Computed values

Within DFT (r2SCAN), an O atom (bonded to 2 In, 1 Ga and 1 Zn; to 1 In, 1 Ga and 1 Zn without the defect; 3.48 Å from the defect) at interstitial H (charge +1; as a hydroxyl; nearest metals Ga at 2.2 Å, Zn at 2.4 Å, Zn at 2.6 Å, Ga at 2.9 Å and In at 2.9 Å) in amorphous multicomponent oxide with In, Ga and Zn cations in a mole ratio of 2:1:3 (remark: such values missed their lab check; a learned potential made the glass) is found to have a quadrupole coupling C_Q of ¹⁷O of -3.95 MHz and a field-gradient asymmetry η of 0.48.
An O atom (bonded to 3 Ga; 2.94 Å from the defect) at an O vacancy with one H 4.1 Å away (charge -1; as H on metal; the missing O was bonded to 2 Ga and 1 Zn; the metals nearest to the vacant site are Zn at 1.3 Å, Ga at 1.4 Å, Ga at 2.5 Å, Ga at 3.3 Å and Ga at 3.7 Å) in amorphous gallium-zinc oxide (2:1 Ga:Zn) was studied in LAK on r2SCAN geometries (remark: such values missed their lab check; a learned potential made the glass; metals trap two of the electrons; includes a lasting rearrangement of the glass), where its quadrupole coupling C_Q of ¹⁷O equals 5.08 MHz.